{"compound": "paracelsian (BaAl2Si2O8)", "experiment": "refractive index 1.5824 (paracelsian, at 589 nm); BaAl2Si2O8 (celsian, C2/c): size of the birefringence 0.01 (at 589 nm)", "method": "r²SCAN, of the electrons alone, at long wavelengths", "refractive index": 1.587, "birefringence Δn": 0.015}
{"compound": "monoclinic O5 S1 U1", "space_group": "P2_1/m, No. 11", "method": "r²SCAN, of the electrons alone, at long wavelengths", "refractive index": 1.782, "birefringence Δn": 0.244}
{"compound": "orthorhombic Bi2 O5 Si1", "space_group": "Cmc2_1, No. 36", "method": "r²SCAN, of the electrons alone, at long wavelengths", "refractive index": 2.133, "birefringence Δn": 0.141}
{"compound": "LiMgF3", "space_group": "R3c", "method": "r²SCAN, of the electrons alone, at long wavelengths", "refractive index": 1.398, "birefringence Δn": 0.001}
{"compound": "tetradymite-type Sb2Te2S", "method": "r²SCAN, of the electrons alone, at long wavelengths", "refractive index": 4.602, "birefringence Δn": 1.706}
{"compound": "orthorhombic Cu1 Lu1 Pb1 S3", "space_group": "Cmcm, No. 63", "method": "r²SCAN, of the electrons alone, at long wavelengths", "refractive index": 2.987, "birefringence Δn": 0.150}
{"compound": "Ra2PbF6", "space_group": "Immm", "method": "r²SCAN, of the electrons alone, at long wavelengths", "refractive index": 1.600, "birefringence Δn": 0.005}
{"compound": "Li4Al3Ge3O12I", "space_group": "P-43n", "method": "r²SCAN, of the electrons alone, at long wavelengths", "refractive index": 1.632, "birefringence Δn": 0.000}
{"compound": "orthorhombic F7 Lu2 Rb1", "space_group": "Cmmm, No. 65", "method": "r²SCAN, of the electrons alone, at long wavelengths", "refractive index": 1.511, "birefringence Δn": 0.030}
{"compound": "trigonal Bi1 O6 Sb1 Ti1", "space_group": "P-31c, No. 163", "method": "HSE06, of the electrons alone, at long wavelengths", "refractive index": 2.226, "birefringence Δn": 0.058}
{"compound": "rhombohedral Al1 F6 Li3", "space_group": "R-3, No. 148", "experiment": "Al1 F6 Li3 (Pna21): refractive index 1.3714", "method": "PBEsol, of the electrons alone, at long wavelengths", "refractive index": 1.414, "birefringence Δn": 0.019}
{"compound": "orthorhombic O13 Rb2 W4", "space_group": "Pbcm, No. 57", "method": "r²SCAN, of the electrons alone, at long wavelengths", "refractive index": 2.106, "birefringence Δn": 0.181}